Formula, Case, Theory, Interatomic distance between the newly bonded Si and H atoms in the product [Å]
hydrogen-terminated silicon (111) with one Si-H bond per top-layer atom, "etch step (*Si)GeH2F + HF(g) + H2O(g) → *SiH + GeH2F2(g) + H2O(g) (HF breaking the last Ge-Si back bond, with H2O as the proton's relay), 1.15 nm² cell", r2SCAN+rVV10, 1.50